Compound, Case, Functional, Remark, Result
amorphous In-Ga-Zn oxide (In:Ga:Zn = 1:4:1), "Ga atom (bonded to 4 O; 3.02 Å from the defect) at an O vacancy holding two H (charge +2; as one H on metal and a hydroxyl; the missing O was bonded to 2 Ga and 1 Zn; nearest metals Ga at 1.9 Å, Ga at 2.2 Å, Zn at 2.6 Å, Ga at 3.0 Å and Ga at 3.6 Å)", HSE06 on r2SCAN geometries, such values missed their lab check; a learned potential made the glass, C_Q (e²qQ/h) of ⁷¹Ga -11.6 MHz
non-crystalline In-Ga oxide of metal composition In:Ga = 1:2, "Ga atom (bonded to 4 O; 3.20 Å from the defect) at an O vacancy holding one H (charge +1; as H on metal; the missing O was bonded to 3 Ga; nearest metals Ga at 1.9 Å, Ga at 2.3 Å, Ga at 2.7 Å, Ga at 2.9 Å and Ga at 2.9 Å)", LAK on r2SCAN geometries, such values missed their lab check; a learned potential made the glass, C_Q (e²qQ/h) of ⁷¹Ga -20.1 MHz
amorphous indium gallium zinc oxide with an atomic ratio of In:Ga:Zn = 2:3:1, "Ga atom (bonded to 4 O at 1.82 to 1.91 Å), sample 5, generated by quenching, no defect introduced", r²SCAN, "such values missed their lab check; a learned potential made the glass; the sign means little, as η is near 1", C_Q (e²qQ/h) of ⁷¹Ga -21.0 MHz; electric field gradient asymmetry parameter 0.99
amorphous Ga-Zn oxide (Ga:Zn = 5:1), "Ga atom (bonded to 4 O; 2.56 Å from the defect) at interstitial H (charge -1; as a hydroxyl; nearest metals Zn at 2.5 Å, Ga at 2.5 Å, Ga at 2.6 Å, Ga at 2.6 Å and Ga at 2.8 Å)", HSE06 on r2SCAN geometries, "such values missed their lab check; a learned potential made the glass; metals trap two of the electrons; the sign means little, as η is near 1", C_Q (e²qQ/h) of ⁷¹Ga 18.5 MHz
non-crystalline In-Ga oxide of metal composition In:Ga = 1:1, "Ga atom (bonded to 4 O; to 5 O without the defect; 2.39 Å from the defect) at an O vacancy holding one H (charge +1; as H on metal; the missing O was bonded to 2 In and 2 Ga; nearest metals Ga at 2.1 Å, In at 2.2 Å, Ga at 2.4 Å, In at 2.9 Å and In at 3.4 Å)", HSE06 on r2SCAN geometries, such values missed their lab check; a learned potential made the glass; the structure isn't a minimum in HSE06, C_Q (e²qQ/h) of ⁷¹Ga 13.7 MHz
amorphous Ga2O3, "Ga atom (bonded to 4 O; 3.87 Å from the defect) at interstitial H (charge +1; as a hydroxyl; nearest metals Ga at 2.3 Å, Ga at 2.6 Å, Ga at 2.7 Å, Ga at 2.7 Å and Ga at 2.9 Å)", HSE06 on r2SCAN geometries, such values missed their lab check; a learned potential made the glass, C_Q (e²qQ/h) of ⁷¹Ga -20.9 MHz
non-crystalline In-Ga oxide of metal composition In:Ga = 1:5, "Ga atom (bonded to 4 O at 1.79 to 1.91 Å) (the higher in coupling of 2 such), sample 3, generated by quenching, no defect introduced", r²SCAN, such values missed their lab check; a learned potential made the glass, C_Q (e²qQ/h) of ⁷¹Ga 17.9 MHz; electric field gradient asymmetry parameter 0.67
non-crystalline Ga-Zn oxide of metal composition Ga:Zn = 1:1, "Ga atom (bonded to 5 O; 3.98 Å from the defect) at an O vacancy holding two H (charge +2; as one H on metal and a hydroxyl; the missing O was bonded to 2 Ga and 1 Zn; nearest metals Ga at 1.7 Å, Ga at 1.9 Å, Zn at 2.3 Å, Zn at 2.7 Å and Ga at 3.4 Å)", r²SCAN, such values missed their lab check; a learned potential made the glass, C_Q (e²qQ/h) of ⁷¹Ga -22.1 MHz; electric field gradient asymmetry parameter 0.89
amorphous indium gallium zinc oxide with an atomic ratio of In:Ga:Zn = 1:3:2, "Ga atom (bonded to 4 O; 3.80 Å from the defect) at an O vacancy holding one H (charge +1; as H on metal; the missing O was bonded to 2 Ga and 1 Zn; nearest metals Ga at 1.8 Å, Zn at 2.0 Å, Ga at 2.8 Å, Zn at 3.3 Å and Ga at 3.5 Å)", LAK on r2SCAN geometries, such values missed their lab check; a learned potential made the glass; includes a lasting rearrangement of the glass, C_Q (e²qQ/h) of ⁷¹Ga -11.7 MHz
amorphous Ga-Zn oxide (Ga:Zn = 2:1), "Ga atom (bonded to 4 O; 3.79 Å from the defect) at an O vacancy with one H 2.2 Å away (charge -1; as H on metal; the missing O was bonded to 2 Ga and 1 Zn; the metals nearest to the vacant site are Ga at 1.2 Å, Zn at 1.9 Å, Ga at 2.4 Å, Ga at 2.7 Å and Zn at 3.1 Å)", LAK on r2SCAN geometries, such values missed their lab check; a learned potential made the glass; metals trap two of the electrons, C_Q (e²qQ/h) of ⁷¹Ga 19.4 MHz
amorphous In-Ga-Zn oxide (In:Ga:Zn = 1:1:4), "Ga atom (with a share of the trapped electrons; neighbours O at 1.93, 2.01, 2.01 and 2.08 Å; nearest metal Ga at 2.65 Å; 1.6 Å from the defect) at an O vacancy (charge 0; the missing O was bonded to 2 Ga and 2 Zn; nearest metals Ga at 1.5 Å, Ga at 1.6 Å, Zn at 2.5 Å, Zn at 2.8 Å and Zn at 3.3 Å)", HSE06 on r2SCAN geometries, "such values missed their lab check; a learned potential made the glass; includes a lasting rearrangement of the glass; the sign means little, as η is near 1", C_Q (e²qQ/h) of ⁷¹Ga -7.9 MHz; electric field gradient asymmetry parameter 0.88
amorphous indium gallium zinc oxide with an atomic ratio of In:Ga:Zn = 3:1:1, "Ga atom (bonded to 4 O; 3.64 Å from the defect) at interstitial H (charge -1; as H on metal; nearest metals In at 1.7 Å, Ga at 2.4 Å, Ga at 2.9 Å, In at 2.9 Å and In at 3.2 Å)", LAK on r2SCAN geometries, such values missed their lab check; a learned potential made the glass; usually not the lowest form at this charge, C_Q (e²qQ/h) of ⁷¹Ga -23.5 MHz